Ti3Pt (space group Pm-3n), Fe_Ti, 1-in-24 replacement by r2SCAN (remark: doubtful: the cells may be in different spin or electronic states, so their differences needn't come from the stated change) → mean density of states in a window of roughly ±0.4 eV centred on E_F 0.908 states/eV per atom